{"formula": "orthorhombic Pd6CoAl2", "sg": "Fmmm", "xc": "MACE-MPA-0 (machine-learned potential)", "remark": "not the ground state", "lowest Γ-point phonon frequency excluding acoustic modes (imaginary reported as negative) [1/cm]": 93.99}
{"formula": "Cd4SeSTe2", "sg": "Aem2", "xc": "optPBE-vdW", "lowest Γ-point phonon frequency excluding acoustic modes (imaginary reported as negative) [1/cm]": 28.86}
{"formula": "tetragonal Ba2IrRhSb2F2", "sg": "P-4m2", "xc": "PET-MAD-S 1.6 (machine-learned potential)", "lowest Γ-point phonon frequency excluding acoustic modes (imaginary reported as negative) [1/cm]": 58.86}
{"formula": "C18H10Cl2N2O4", "sg": "P21/c", "case": "at 2 GPa", "xc": "BEEF-vdW", "lowest Γ-point phonon frequency excluding acoustic modes (imaginary reported as negative) [1/cm]": 41.51}
{"formula": "tetragonal Mg5CuIn", "sg": "P4/mmm", "xc": "MACE-MPA-0 (machine-learned potential)", "lowest Γ-point phonon frequency excluding acoustic modes (imaginary reported as negative) [1/cm]": 88.61}
{"formula": "Sc2AgZn", "sg": "Pmma", "xc": "MACE-MPA-0 (machine-learned potential)", "lowest Γ-point phonon frequency excluding acoustic modes (imaginary reported as negative) [1/cm]": 34.70}
{"formula": "NiOBr", "sg": "Pmmn", "xc": "rVV10", "lowest Γ-point phonon frequency excluding acoustic modes (imaginary reported as negative) [1/cm]": 60.34}
{"formula": "orthorhombic AuSbTe2", "sg": "Cmmm", "xc": "PET-MAD-S 1.6 (machine-learned potential)", "lowest Γ-point phonon frequency excluding acoustic modes (imaginary reported as negative) [1/cm]": 60.03}
{"formula": "monoclinic Pd4Ag5", "sg": "C2/m", "xc": "PET-MAD-S 1.6 (machine-learned potential)", "lowest Γ-point phonon frequency excluding acoustic modes (imaginary reported as negative) [1/cm]": 67.88}
{"formula": "monoclinic BaSb3", "sg": "P21/c", "xc": "PBEsol", "lowest Γ-point phonon frequency excluding acoustic modes (imaginary reported as negative) [1/cm]": 19.33, "photon energy at which the absorption coefficient reaches 10 μm⁻¹ [eV]": 0.719, "reflectance at 589 nm [%]": 49.82, "refractive index at a wavelength of 589 nm": 3.602, "k (589 nm)": 2.745, "refractive index at a wavelength of 193 nm": 0.800}
{"formula": "CdHgZn4S6", "sg": "P3m1", "xc": "MACE-MPA-0+D3(BJ) (machine-learned potential)", "lowest Γ-point phonon frequency excluding acoustic modes (imaginary reported as negative) [1/cm]": 20.39}
{"formula": "Al5Sb4As", "sg": "R-3m", "xc": "PBEsol", "lowest Γ-point phonon frequency excluding acoustic modes (imaginary reported as negative) [1/cm]": 47.74}
{"formula": "hexagonal Ti6CuP2", "sg": "P-62m", "xc": "PBEsol", "lowest Γ-point phonon frequency excluding acoustic modes (imaginary reported as negative) [1/cm]": 156.2}
{"formula": "C6H6N2O2Te", "sg": "P-1", "case": "at 2 GPa", "xc": "PET-OMat-S+D3(BJ) (machine-learned potential)", "lowest Γ-point phonon frequency excluding acoustic modes (imaginary reported as negative) [1/cm]": 57.78}
{"formula": "orthorhombic Zr2CrHf2Mn", "sg": "Cmcm", "xc": "r2SCAN", "lowest Γ-point phonon frequency excluding acoustic modes (imaginary reported as negative) [1/cm]": -106.2}
{"formula": "tetragonal Ta3PdPt2", "sg": "P4/mmm", "xc": "HSE06", "lowest Γ-point phonon frequency excluding acoustic modes (imaginary reported as negative) [1/cm]": 68.33}
{"formula": "tetragonal Sc3IrRhGe", "sg": "I4/mmm", "xc": "PET-MAD-S 1.6 (machine-learned potential)", "remark": "doubtful: it relaxed to a cell whose proportions differ from the given one's by over 8%", "lowest Γ-point phonon frequency excluding acoustic modes (imaginary reported as negative) [1/cm]": 70.18}
{"formula": "monoclinic C10H10Cl4N2Pt", "sg": "C2/m", "case": "at p = 6 GPa", "xc": "r²SCAN+D3(BJ)", "lowest Γ-point phonon frequency excluding acoustic modes (imaginary reported as negative) [1/cm]": 79.57}
{"formula": "tetragonal La2Ni3MnGa4", "sg": "P-4m2", "xc": "PBEsol", "lowest Γ-point phonon frequency excluding acoustic modes (imaginary reported as negative) [1/cm]": 54.48}
{"formula": "orthorhombic Mn2PtPd", "sg": "Pmmm", "xc": "PBEsol", "remark": "not the ground state", "lowest Γ-point phonon frequency excluding acoustic modes (imaginary reported as negative) [1/cm]": 111.8}
{"formula": "monoclinic ordered Ge0.75Si0.25", "sg": "P21/m", "xc": "Tersoff (force field)", "lowest Γ-point phonon frequency excluding acoustic modes (imaginary reported as negative) [1/cm]": 108.0}
{"formula": "cubic Ti5Rh3", "sg": "Im-3m", "xc": "HSE06", "lowest Γ-point phonon frequency excluding acoustic modes (imaginary reported as negative) [1/cm]": 128.7}
{"formula": "triclinic ordered LiGa0.5Al0.5Se0.75S1.25", "sg": "P1", "xc": "PET-MAD-S 1.6+D3(BJ) (machine-learned potential)", "lowest Γ-point phonon frequency excluding acoustic modes (imaginary reported as negative) [1/cm]": 67.57}
{"formula": "Nb4RhCu", "sg": "Cmmm", "xc": "PET-MAD-S 1.6 (machine-learned potential)", "lowest Γ-point phonon frequency excluding acoustic modes (imaginary reported as negative) [1/cm]": 38.77}
{"formula": "C4H5N3O2", "sg": "P1", "case": "at 3 GPa", "xc": "HSE06+D3(BJ)", "lowest Γ-point phonon frequency excluding acoustic modes (imaginary reported as negative) [1/cm]": 99.73}
{"formula": "monoclinic C28H22O2S4", "sg": "P21/c", "case": "at p = 2 GPa", "xc": "r²SCAN+D3(BJ)", "lowest Γ-point phonon frequency excluding acoustic modes (imaginary reported as negative) [1/cm]": 15.48}
{"formula": "RaMgPH", "sg": "P3m1", "xc": "PET-MAD-S 1.6 (machine-learned potential)", "lowest Γ-point phonon frequency excluding acoustic modes (imaginary reported as negative) [1/cm]": 102.5}
{"formula": "monoclinic FePtAs6", "sg": "C2/m", "xc": "PET-OMat-S (machine-learned potential)", "lowest Γ-point phonon frequency excluding acoustic modes (imaginary reported as negative) [1/cm]": 104.6}
{"formula": "tetragonal SrNbPSe2", "sg": "P4/mmm", "xc": "SevenNet-l3i5 (machine-learned potential)", "lowest Γ-point phonon frequency excluding acoustic modes (imaginary reported as negative) [1/cm]": -78.76}
{"formula": "trigonal MnCo4Pd", "sg": "P3m1", "xc": "PET-OMat-S (machine-learned potential)", "lowest Γ-point phonon frequency excluding acoustic modes (imaginary reported as negative) [1/cm]": 69.33}
{"formula": "orthorhombic Li4CoN2", "sg": "Immm", "xc": "PET-OMat-S (machine-learned potential)", "lowest Γ-point phonon frequency excluding acoustic modes (imaginary reported as negative) [1/cm]": 160.4}
{"formula": "tetragonal V3In", "sg": "P4/mmm", "xc": "PBEsol", "lowest Γ-point phonon frequency excluding acoustic modes (imaginary reported as negative) [1/cm]": 150.9}